a-In-Zn-O (cation ratio In:Zn = 1:5), Zn atom (bonded to 4 O; 2.43 Å from the defect) at interstitial H (charge +1; as a hydroxyl; nearest metals Zn at 2.3 Å, Zn at 2.4 Å, In at 2.5 Å, In at 2.7 Å and Zn at 2.9 Å) | LAK on r2SCAN geometries (remark: such values missed their lab check; a learned potential made the glass) | QCC C_Q for Zn-67: -17.7 MHz